First-principles data

We ran PET-MAD-S 1.6 (machine-learned potential) on the copper scandium telluride CuScTe₂ (I-42d, tetragonal) and found that its lowest optical phonon at the zone centre (negative if imaginary) is 45.05 cm⁻¹.